Formula; Symmetry; Case; Method; Result; observed
Be2TaBO6; Ibam; -; r²SCAN; "elastic shear modulus 113 GPa; modulus of elasticity 281 GPa"; -
rhombohedral Ta2In2CS2(0001) surface; R-3m; -; r2SCAN+rVV10; surface formation energy 0.5 J/m2; -
orthorhombic GeSi2N2; Cmc21; -; r²SCAN; average volume per atom 14 Å3/atom; -
orthorhombic beryllium diphosphide (BeP2); Pna21; carriers: electrons; PBEsol, with HSE06's band energies; "mobility of electrons along the most favourable axis, calculated with full matrix elements 660 cm²/(V s); product of the electron mobility and the 3/2 power of the relative DOS effective mass 680 cm²/(V s); electron momentum relaxation time 140 fs; thermopower magnitude at an electron density of 10¹⁸ cm⁻³ from the same model 430 μV/K; acoustic phonon contribution to electron resistivity (to the nearest 5%) 5 %; m*_DOS (electrons, HSE06 bands) 1.12 m0"; -
monoclinic niobium technetium nickel boride Nb5TcNi2B6(10-1) surface; Cm; no spin; r²SCAN; surface formation energy 3.5 J/m2; -
cubic Hf-Ta-Nb compound HfTa3Nb4; Im-3m; spin-orbit: if heavy; Eliashberg theory (on r2SCAN's linear response, with PBEsol's spin-orbit correction); "superconducting transition temperature from isotropic Eliashberg theory 15.4 K; Tc (anisotropic Eliashberg, r2SCAN, any SOC correction included) 15.7 K; electron-phonon coupling strength 1.53; Allen-Dynes logarithmic average frequency ωln (r2SCAN, any SOC correction included) 11.6 meV; r2SCAN electronic specific heat coefficient γ, including any spin-orbit correction 69.74 mJ/(mol K²); defect-free London length λL calculated with r2SCAN, including the spin-orbit correction if any 41 nm"; -
orthorhombic calcium tetraboride (CaB4); Pnma; -; r²SCAN; "theoretical density 2.82 g cm⁻³; energy relative to competing phases 79 meV atom⁻¹; atomisation energy per atom 5.74 eV per atom; DOS at EF 0.01 per eV per atom"; -
CsW2(NO2)F14; P-1; -; r2SCAN+rVV10; modulus of elasticity 21 GPa; -
Y3In3Sb2O14; C2/m; -; r²SCAN; formation energy -2.5 eV per atom; -
C40 vanadium disilicide; P6422; spin-orbit: if heavy; linear response in r2SCAN; electron-phonon mass enhancement parameter λ at the r2SCAN level, after any spin-orbit coupling correction 0.40; -
rhombohedral MgSiTe3; R-3; -; r2SCAN+rVV10; magnetic moment 0.0 μ_B/atom; -
hexagonal titanium beryllium boride TiBeB; P63/mmc; -; r²SCAN; formation energy -0.6 eV per atom; -
monoclinic titanium tantalum oxide TiTaO4; Pc; -; r2SCAN+U; theoretical density 7.72 g cm⁻³; -
trigonal silicon phosphide (SiP); P-3m1; -; HSE; formation energy -0.2 eV per atom; SiP (Cmc21): formation enthalpy -62 kJ/mol (298 K, relative to white phosphorus)
orthorhombic CuAsTe; Pnma; -; r²SCAN; "theoretical density 5.96 g cm⁻³; atomisation energy per atom 3.08 eV per atom; DOS at EF 0.179 per eV per atom"; -
delafossite cuprous ferrite; R-3m; start: r²SCAN+U; DFT (r2SCAN+U); energy gap Eg of the r²SCAN+U calculation used as input to G₀W₀ 1.07 eV; -